GdPtSb [F-43m] | DFT (r2SCAN) | net moment: 0.00 μB/atom
fluorite-type PtGa2 [Fm-3m] | DFT (r2SCAN) | density: 10.63 g/cm³ | energy above competing phases: -44 meV/atom | cohesive energy: 4.42 eV/atom | states at Fermi level: 0.36 per eV per atom
GaMn$_3$CaGe [P$\bar{6}$m2] | DFT (r2SCAN) | energy of formation: -0.27 eV/atom
Al$_3$CuTe$_5$ [P1] | derived from r2SCAN and from the RPA on formation and cohesion (on r2SCAN's orbitals) | disagreement between the RPA's formation energy and the functional's: 0.08 eV per atom
CuFeNbO6 [P21] | r2SCAN+U | volume: 11.5 Å³/atom
Al$_5$GaBe$_2$Si$_2$N$_{10}$(10$\bar{1}$) surface [P2$_1$] | DFT (r2SCAN) | ionization energy: 5.68 eV
V$_2$PdMgO$_6$ [P$\bar{1}$] | r2SCAN+U | density: 4.52 g/cm³ | energy above competing phases: 172 meV/atom
Ga$_2$CuSi$_2$N$_5$ [Cc] | DFT (r2SCAN) | density: 5.26 g/cm³ | energy above competing phases: 105 meV/atom | cohesive energy: 5.04 eV/atom
PdMn$_3$(112) surface [P$\bar{4}$m2] | DFT (r2SCAN) | work function: 4.14 eV
MoPtS$_4$ [P312] | r2SCAN+rVV10 | volume: 19.4 Å³/atom
SnSr$_2$C$_3$ [P$\bar{1}$] | r2SCAN+rVV10 | density: 4.02 g/cm³ | energy above competing phases: -10 meV/atom | cohesive energy: 5.48 eV/atom | states at Fermi level: 0.15 per eV per atom
Sn$_2$O [P$\bar{1}$] | the learned potential PET-MAD, at its own relaxed structure and not DFT's | volume in a learned potential, at its own relaxed structure: 24.91 Å³ per atom | formation energy in a learned potential, at its own relaxed structures: -0.777 eV per atom | energy above rivals in a learned potential, at its own relaxed structures: 153 meV per atom
ZnCu$_3$O$_4$ [P$\bar{4}$3n] | r2SCAN+rVV10 | largest atomic moment: 0.57 μB | magnetisation: 0.00 T | lead of parallel spins over the best other order: -31 meV per magnetic atom
SrTiNb2N5 [C2/m] | DFT (r2SCAN) | volume: 13.2 Å³/atom
HgCd2Te3 [Imm2], (132) surface | DFT (r2SCAN) | surface energy: 0.23 J/m2
Sn$_3$MnLi$_2$O$_8$ [R$\bar{3}$m] | r2SCAN+U | net moment: 0.00 μB/atom